Within r2SCAN+rVV10, a one-monolayer-thick NbOI2 nanosheet adopting the NbOI2 structure type (at +4% biaxial strain, in a form with no polar shift, on the polar form's lattice) (remark: not checked against measurements) is found to have an energy relative to the polar form of 338.51 meV per 8-atom cell. Cd solute in TaSi2 (space group P6_222) (rich limits set by the pure elements or spontaneous vacancies, ignoring other compounds) was studied in r2SCAN (remark: this method missed its lab check), where its equilibrium activation energy of diffusion by Si vacancies, from its most stable site (Ta-rich) equals 2.11 eV and its equilibrium activation energy of diffusion by Si vacancies, from its most stable site (Si-rich) equals 2.80 eV. The ligand transfer O* + NbF5 → O-NbF4* + F*, which hands F to a top Ga atom (originally bonded to 3 O) on clean β-Ga2O3(010) surface (1.37 nm² cell) was studied in HSE06-D3(BJ)//r2SCAN+rVV10 (remark: not checked against measurements; a higher saddle may lie on the way; includes a rearrangement of the surface; the saddle may be that of another motion; the surface is metastable, as it has a lower form), where its reverse barrier equals 1.11 eV. Within optB88-vdW//rev-vdW-DF2, the reaction CH3CH(CH3)OH* → CH3CH(CH2)OH* + H* on Ru(0001) precovered with 4.9 C2H5 per nm² (1.02 nm² cell) (remark: the same calculation in rev-vdW-DF2 missed its lab check on clean surfaces' barriers; the layer has a lower arrangement that the search missed; the search may have missed a lower arrangement of the layer) is found to have an activation barrier from the adsorbed reactant of 0.97 eV and an energy of the transition state less that on the clean surface, both relative to the gas of 0.53 eV. diffusion of the interstitial F along the coherent interface of C54 TiSi2(001) with O-terminated α-quartz SiO2(0001) (matched at 1:1 surface cells, rotated by 0.1°, SiO2 strained by -2.9% and -3.4%, with a the shortest axis and c the longest) was studied in PBEsol (remark: the same calculation in r2SCAN missed its lab check; an idealized interface), where its migration barrier (along [110]) equals 1.62 eV and its migration barrier (in the plane, perpendicular to [110]) equals 1.62 eV. a Ga vacancy near the interface of HfO2 on GaAs(110) (5.0 Å into the GaAs from interface 2, the lower (110) face of GaAs against HfO2, at a site bonded to 4 As) was studied in HSE06 (remark: one site in one model; the defect moves or rebonds away from this site; this method missed its lab check; includes rebonding), where its mass-weighted displacement ΔQ between the charge states (+1/-2) equals 20.3 amu^½ Å. Within r2SCAN+rVV10, the etch step (*O)3SiCl + H2O(g) → (*O)2SiCl(OH) + *OH (H2O breaking the Si-O back bond) on hydroxylated (101) face of α-cristobalite (SiO2) bearing 4.9 Q³ silanols per nm² (1.63 nm² cell) is found to have a zero-point correction to the adsorption energy before reaction of 0.11 eV. Within rev-vdW-DF2, an ordered monolayer of the phosphonic acid C18H39O3P (R-PO(OH)2 → RPO3H* + ½ H2, R = octadecyl) on clean Ni(111) (3.85 molecules per nm², 1 per cell) (remark: not checked against measurements; uncertain by about 0.2 μB) is found to have a change in the ferromagnetic slab's spin moment on coating of 0.2 μB per molecule. Within ωB97M-V/C-PCM//B3LYP-D4, the aqueous cleavage of the Si-N bond of Si(NH2)2(OH)-NH2 (a cluster model of silicon nitride) by two HF (3 further explicit waters, etchant at 1 mol/L, its parts already together, associative path) (remark: this method missed its lab check) is found to have a Gibbs energy of the product complex relative to the separated reactants (25 °C) of -116.7 kJ/mol. perovskite-phase BaTiO3 with 1 indium and 1 niobium co-substituted for titanium in every 8 formula units (lowest arrangement found, stress-free, space group Cm, pseudocubic axes a ≤ b ≤ c) was studied in PBEsol on r2SCAN+rVV10 geometries (remark: this method missed its lab check), where its optical permittivity along a equals 5.64, its optical permittivity along b equals 5.64 and its optical permittivity along c equals 5.42. An O vacancy with one H 3.4 Å away (charge 0; as H on metal; the missing O was bonded to 3 In and 1 Zn; the metals nearest to the vacant site are Ga at 1.7 Å, In at 1.8 Å, In at 2.3 Å, Zn at 2.9 Å and In at 3.6 Å) in amorphous In-Ga-Zn oxide (In:Ga:Zn = 2:1:1) was studied in r2SCAN (remark: not checked against measurements; a learned potential made the glass; this form is never the stable one in HSE06), where its standard deviation of the whole ESR pattern from In, Ga and H hyperfine splittings equals 110.3 mT, its standard deviation of the whole ESR pattern from In, Ga and H hyperfine splittings (without the nucleus that adds most) equals 59.1 mT and its participation ratio of the spin (as a share of a cell of about 170 atoms) equals 0.041. Within r2SCAN, an O atom (bonded to 4 In at 2.12 to 2.35 Å) in amorphous In-Zn oxide (In:Zn = 5:1) (defect-free, quenched sample 7) (remark: such values missed their lab check; a learned potential made the glass) is found to have a quadrupole coupling C_Q of ¹⁷O of 1.99 MHz and a field-gradient asymmetry η of 0.78. Within LAK on r2SCAN geometries, an O atom (bonded to 4 Zn; 3.73 Å from the defect) at interstitial H (charge +1; as a hydroxyl; nearest metals Zn at 2.3 Å, Zn at 2.5 Å, In at 2.8 Å, In at 2.8 Å and In at 3.0 Å) in amorphous In-Zn-O with In:Zn = 1:3 (remark: such values missed their lab check; a learned potential made the glass; includes a lasting rearrangement of the glass) is found to have a quadrupole coupling C_Q of ¹⁷O of 1.58 MHz. A surface Zn atom (bonded to 3 O, and to C of the adsorbate; 0.3 Å above the adsorbate-free surface's top heavy atom) beside the adsorbed product of the step AlMe2(OiPr) → AlMe(OiPr)* + Me* on clean wurtzite ZnO(10-10) (coverage 0.75 per nm²) was studied in r2SCAN+rVV10 (remark: the product may have lower forms), where its shortest bond length Zn-O equals 2.03 Å, its longest bond length Zn-O equals 2.12 Å and its bond length Zn-C (to the adsorbate) equals 1.96 Å. O on N's site next to Si on N's site in beta-Si3N4 (space group P63/m) (charge -1, spin 1/2, on the N site with 3 Si at a mean 1.74 Å and the N site with 3 Si at a mean 1.74 Å, about C1 symmetry) was studied in DD-PBE0 on HSE06 geometries, where its net spin on all the N atoms equals 0.20 electrons, its net spin on all the O atoms equals 0.07 electrons and its net spin on all the Si atoms equals 0.73 electrons. InP (F-43m) with Tl on 1.56% of the In sites (3.1×10²⁰ cm⁻³) (periodic array of neutral dopants, at the undoped r2SCAN+rVV10 lattice, no spin-orbit coupling) was studied in LAK on r2SCAN geometries (remark: not checked against measurements), where its dopant scattering potential for electrons (rms matrix element times cell volume, between states 0.93 Å⁻¹ apart and 0.88 eV from the band edge) equals 120 eV Å³. Within PBEsol, monoclinic (P21/c) HfO2 with Sc on 3.12% of the cation sites and V on 3.12% of the cation sites (stress-free, one quasi-random Hf30ScVO64 cell) (remark: not checked against measurements) is found to have an energy relative to the polar Pca21 phase of -58.9 meV per formula unit. the dissociation of adsorbed HCOOH into adsorbed HCOO and H on CO-precovered Ir(111) (7.8 CO per nm²) (1.03 nm² cell) was studied in RPBE//rev-vdW-DF2 (remark: not checked against measurements), where its reaction energy (each species adsorbed separately) equals -0.30 eV. Within G0W0@ωB97X-D3(BJ)//ωB97X-D3(BJ), gaseous TeOCl2 (name: dichlorooxotellurium) (remark: not checked against measurements) is found to have a binding energy of occupied level 8 (counted from the highest, with levels of like energy grouped) of 15.0 eV, a binding energy of occupied level 9 (counted from the highest, with levels of like energy grouped) of 20.1 eV, a binding energy of occupied level 10 (counted from the highest, with levels of like energy grouped) of 25.6 eV, a binding energy of occupied level 11 (counted from the highest, with levels of like energy grouped) of 26.3 eV and a binding energy of occupied level 12 (counted from the highest, with levels of like energy grouped) of 29.5 eV. Cu_i–La_Al in α-Al2O3 (charge 0, spin 1/2, about C1 symmetry, nucleus: La with 9 O at 2.15 to 2.95 Å, part of the defect, 2.78 Å from the atom with the most spin) was studied in DD-PBE0 on HSE06 geometries (remark: hardly checked against measurements for such a metal; this charge is never the stable one; the isotropic part lacks core polarization), where its isotropic ¹³⁹La hyperfine coupling a equals 125 MHz and its axial ¹³⁹La hyperfine coupling b (A∥ = a + 2b) equals 20.3 MHz. interstitial O in non-crystalline Ga-Zn oxide of metal ratio Ga:Zn = 2:1 (at a site where it rests at charge 0 as a peroxide ion, with O bonded to Ga at 1.95 Å, Zn at 2.03 Å, Ga at 2.03 Å, and O bonded to Ga at 1.99 Å, Zn at 2.22 Å, Fermi level at the conduction band minimum, against ½O2) was studied in HSE06 (relaxed in HSE06) (remark: a learned potential made the glass; not checked against measurements, and a related check on crystals missed; one site in one model; a lower form of another sort isn't counted), where its formation energy (charge -1) equals 0.29 eV. Within DD-r2SCAN, the Ni_Al defect in rhombohedral LaAlO3 (space group R-3c) (in its lowest form at each charge) (remark: rough, as the host's stress is far from linear; not checked against measurements) is found to have a pressure coefficient of the transition level's height above the valence band (+1/0) of 20 meV/GPa and a pressure coefficient of the transition level's depth below the conduction band (+1/0) of -28 meV/GPa. V_O–V_O in zircon (ZrSiO4) (charge -1, spin 1/2, about C2 symmetry, nucleus: Si with 3 O at 1.68 to 1.69 Å, 3.32 Å from the atom with the most spin, mean of 2 alike) was studied in PBEsol on HSE06 geometries (remark: this charge is never the stable one), where its net spin on the atom (in its Voronoi cell) equals 0.021 electrons. K on Os's site in OsAl (space group Pm-3m) (rich limits set by the pure elements or spontaneous vacancies, ignoring other compounds) was studied in r2SCAN (remark: not checked against measurements), where its solution energy (Os-rich, K from bulk K) equals 5.50 eV and its solution energy (Al-rich, K from bulk K) equals 4.62 eV. C2H2(ads) on the mixed Si–Ti termination of C54-TiSi2(131) (unit cell edges a < b < c) was studied in rev-vdW-DF2 (remark: this method missed its lab check), where its adsorption energy (negative if bound) equals -2.89 eV and its formation energy (against CH4(g) and H2(g)) equals 1.61 eV. the aqueous equilibrium [Hg(H2O)6]²⁺ + C10H12N2O8⁴⁻ ⇌ [Hg(C10H12N2O8)(H2O)]²⁻ + 5 H2O (ligand, in any protonation state: ethylenediaminetetraacetate) was studied in ωB97M-V/C-PCM//B3LYP-D4 with no outer waters (remark: the same calculation in ωB97M-V/SMD missed its lab check), where its log10 of the binding constant at 25 °C equals 57.1. Within PBE0-D3(BJ)/SMD//B3LYP-D4, the aqueous cleavage of the Si-N bond of Si(SiH3)3-NHSiH3 (a cluster model of silicon-rich nitride) by acid hydrolysis with H3O⁺ (3 further explicit waters, etchant at 1 mol/L, associative path) (remark: this method missed its lab check; in ωB97M-V/SMD it lies below a neighboring minimum, so is no barrier from that side) is found to have a Gibbs energy of the second transition state relative to the separated reactants (Si-N breaks and H transfer, 25 °C) of 31.5 kJ/mol. MoO2Cl2 + In(CH3)3 → MoO2(CH3)Cl + In(CH3)2Cl (gas-phase ligand exchange) was studied in ωB97M-V//ωB97X-D3(BJ) (remark: not checked against measurements), where its reaction enthalpy at 298 K equals -45.8 kJ/mol, its Gibbs energy of reaction at 100 °C and 1 bar equals -45.5 kJ/mol, its Gibbs energy of reaction at 200 °C and 1 bar equals -45.8 kJ/mol, its Gibbs energy of reaction at 300 °C and 1 bar equals -46.2 kJ/mol and its Gibbs energy of reaction at 400 °C and 1 bar equals -46.6 kJ/mol. Zr_Al–C_N in AlN (charge -1, spin 1/2, about Cs symmetry, nucleus: N with 3 Al at 1.84 to 1.88 Å and 1 Zr at 2.09 Å, 2.09 Å from the atom with the most spin, mean of 2 alike) was studied in DD-PBE0 on HSE06 geometries (remark: rough, as it's sensitive to the k-mesh), where its isotropic ¹⁴N hyperfine coupling a equals 1.62 MHz and its axial ¹⁴N hyperfine coupling b (A∥ = a + 2b) equals 1.30 MHz. The recoil ejection of Ga(OH2) from the surface of surface of amorphous InGaZnO4, initially bare, with 12.0 HCl per nm² added (kick along the outward normal to the group Ga(OH2) as a whole, which has 4 Ga-O bonds to the surface and whose Ga lies 6.90 Å below the highest atom, 1.16 nm² cell at 0 K, one trajectory after a recoil of 20.41 eV, the departing fragment being the kicked atoms with any ligands that hung on them, less any that have broken away) was studied in r2SCAN molecular dynamics (remark: may be off, as the trajectory didn't conserve energy well; a learned potential made the glass), where its force pulling the departing fragment back (at 78.57 fs) equals 3.66 eV/Å, its force pulling the departing fragment back (at 95.56 fs) equals 6.01 eV/Å, its force pulling the departing fragment back (at 122.76 fs) equals -1.54 eV/Å, its force pulling the departing fragment back (at 147.21 fs) equals -5.27 eV/Å, its force pulling the departing fragment back (at 165.12 fs) equals 0.85 eV/Å and its force pulling the departing fragment back (at 180.3 fs) equals -2.84 eV/Å. A Zn atom (bonded to 4 O; to 5 O without the defect; 3.23 Å from the defect) at an O vacancy with one H 4.2 Å away (charge +1; as H on metal; the missing O was bonded to 3 In and 1 Zn; the metals nearest to the vacant site are In at 2.0 Å, In at 2.3 Å, In at 2.5 Å, Zn at 2.6 Å and Zn at 2.6 Å) in amorphous In-Zn-O with In:Zn = 1:1 was studied in r2SCAN (remark: such values missed their lab check; a learned potential made the glass), where its quadrupole coupling C_Q of ⁶⁷Zn equals -21.0 MHz and its field-gradient asymmetry η equals 0.79. Within DD-RSH-CAM, interstitial Fe in wurtzite CdSe (space group P63mc) (remark: this charge state isn't settled) is found to have a distance from the Fe atom to its nearest neighbour, Se (charge +2) of 2.71 Å.